| Crystal | Case | Functional | Remark | Maximum adsorption-induced Hf–C bond length change [Å] | Maximum adsorption-induced Hf–O bond length change [Å] | Largest C-C bond length change upon adsorption [Å] |
|---|---|---|---|---|---|---|
| Hf(MeCp)2Me(OMe) adsorbed on bare W(110) | molecular adsorbate, areal density 0.67 nm⁻² | r²SCAN+rVV10 | partly dissociated, with a bond stretched by over 18% | 2.208 | 0.114 | 0.101 |